DFT results

Sr2CrRuO6 (Cmc21), transition: Curie / r²SCAN linear response, mean field / mean-field TC from linear-response exchange parameters: 1055 K
GdFe4Ga2Al6 (Immm), transition: Curie / the spins' linear response (PBE+U, then mean field) / mean-field TC from linear-response exchange parameters: 655 K / Weiss temperature from linear-response exchange parameters: 60 K
L12 MnNi3 (Pm-3m), transition: Curie / PBE linear response, mean field / mean-field TC from linear-response exchange parameters: 1040 K
Mn2Co4SnSb (P4/mmm), transition: Curie / PBE linear response, mean field / mean-field TC from linear-response exchange parameters: 1295 K
LiMnAuAl (F-43m), transition: Curie / r²SCAN linear response, mean field / mean-field TC from linear-response exchange parameters: 1357 K
NaV2Br6 (Fdd2), transition: Curie / PBE+U linear response, mean field / mean-field TC from linear-response exchange parameters: 86 K
Fe3Rh (Fm-3m), transition: Curie / PBE linear response, mean field / mean-field TC from linear-response exchange parameters: 1527 K
MnCr2O6 (P42/mnm), transition: Curie / r²SCAN linear response, mean field / mean-field TC from linear-response exchange parameters: 651 K
BiRuTcO6 (P-31c), transition: Curie / r²SCAN linear response, mean field / mean-field TC from linear-response exchange parameters: 619 K
CuFe3O6 (R3), transition: Curie / r²SCAN linear response / mean-field TC from linear-response exchange parameters: 1235 K / Weiss temperature from linear-response exchange parameters: -1014 K / spin-wave bandwidth (linear response): 356 meV / magnon stiffness (linear response): 1767 meV Å²
CaCo3V4O12 (R-3) / r²SCAN linear response / mean-field TC from linear-response exchange parameters: 300 K
AgMnTe2 (I-42d), transition: Curie / r²SCAN linear response, mean field / mean-field TC from linear-response exchange parameters: 620 K
Ba2CrOsO6 (Fm-3m), transition: Curie / PBE linear response, mean field / mean-field TC from linear-response exchange parameters: 903 K
HfMnCo2H (Immm), transition: Curie / r²SCAN linear response, mean field / mean-field TC from linear-response exchange parameters: 1609 K
RbMnCoH6 (Imma), transition: Curie / r²SCAN linear response, mean field / mean-field TC from linear-response exchange parameters: 965 K
MnNi4In (F-43m), transition: Curie / PBE linear response, mean field / mean-field TC from linear-response exchange parameters: 730 K
Ac2NiCoO6 (C2/m), transition: Curie / r²SCAN linear response, mean field / mean-field TC from linear-response exchange parameters: 539 K
Mn3OsO6 (P1), transition: Curie / PBE+U linear response, mean field / mean-field TC from linear-response exchange parameters: 620 K
YFe4Co8 (I4/mmm), transition: Curie / LDA linear response, mean field / mean-field TC from linear-response exchange parameters: 1654 K